{"compound": "tetragonal Hg2CuBSe4", "space_group": "I-4, no. 82", "method": "BSE on r2SCAN", "B K-edge linear dichroism [Mb]": 2.70}